Calculated properties

Task: estimate the r2SCAN result for orthorhombic LaRuSn [Pnma].
Answer: Vzz at the La nucleus 5.20 ×10²¹ V/m², La-site field-gradient asymmetry parameter 0.00, abs(CQ) for La 25.9 MHz, highest nuclear quadrupole resonance frequency of lanthanum 5.55 MHz, Vzz at the Ru nucleus 7.79 ×10²¹ V/m² and Ru-site field-gradient asymmetry parameter 0.27

Task: estimate the r2SCAN result for Sc3HfZr2N6 [C2/m].
Answer: Hf–N nearest-neighbor distance 2.24 Å, Sc–N nearest-neighbor distance 2.26 Å and Zr–N nearest-neighbor distance 2.27 Å

Task: estimate the r2SCAN+U result for triclinic K₂RhPu₃O₁₂ [P1].
Answer: magnetic moment 0.3 μ_B/atom

Q: What does r2SCAN give for triclinic SrGa [P-1]?
A: The enthalpy of formation is -0.5 eV per atom.

Q: What does HSE06 give for tetragonal LaAu₅Zn [I-4m2]?
A: The calculated electronic band gap is 0.0 eV.

Q: What does r2SCAN+U give for orthorhombic Ce₂NCl₂F [Ibam]?
A: The Ce–N nearest-neighbor distance is 2.30 Å, the Ce–F nearest-neighbor distance is 2.55 Å and the Ce–Cl nearest-neighbor distance is 3.12 Å.

Q: What does r2SCAN give for the 237Np Mössbauer spectrum of TlMgNpCl6 [P-31c]?
A: The Np isomer shift δ (vs. NpAl₂) is 29 mm/s.

Q: What does r2SCAN give for orthorhombic Sc₈Ru₂Al [Imm2]?
A: The mean atomic volume is 21 Å^3/atom.